rev-vdW-DF2 run on CH3 adsorbed on Si-terminated IrSi(011) (axes b < a < c) precovered with 2.5 CH2CHCH2 per nm², surface cell area 1.57 nm² (remark: the layer rearranges into a higher form than its reference, and a lower one may exist) finished: shortest interfacial C–Si bond, adsorbate C to surface Si = 1.91 Å, d(C–H) in the adsorbate = 1.10 Å
rev-vdW-DF2 run on CH3N(CH2)CH2CH2N(CH3)CH3 adsorbed on CoSi2(110) exposing both Co and Si atoms finished: shortest interfacial C–Si bond, adsorbate C to surface Si = 1.93 Å, shortest interfacial N–Si bond, adsorbate N to surface Si = 2.16 Å, maximum C-N bond length within the adsorbate = 1.49 Å, length of the C–C bond in the adsorbed state = 1.52 Å
rev-vdW-DF2 run on CH3 on Si-terminated tetragonal MoSi2(112) with 8.1 preadsorbed Cl atoms per nm², surface cell area 1.24 nm² (remark: the surface itself rearranges; the layer rearranges into a higher form than its reference, and a lower one may exist; the layer has a lower arrangement that the search missed; may include a further rebuilding of the surface) finished: shortest interfacial C–Si bond, adsorbate C to surface Si = 1.89 Å, d(C–H) in the adsorbate = 1.10 Å
rev-vdW-DF2 run on HCHO adsorbed on the Si-terminated NbSi2(10-12) surface precovered with 15.6 Si atoms/nm², surface cell area 1.53 nm² (remark: the surface itself rearranges; the layer rearranges into a lower form than its reference; an adsorbed state may be short-lived; the layer has a lower arrangement that the search missed; the layer is metastable) finished: shortest interfacial C–Si bond, adsorbate C to surface Si = 2.00 Å, shortest interfacial O–Si bond, adsorbate O to surface Si = 1.67 Å, maximum C-H bond length within the adsorbate = 1.11 Å, d(C–O) in the adsorbate = 1.43 Å